Calculated properties

Task: estimate the DFT (PBEsol) result for the (110) surface of Mg-Sc-Ru compound MgSc3Ru2 in P4/mmm, no. 123 (4.5 Å thick layer).
Answer: specific surface energy 1.59 J/m2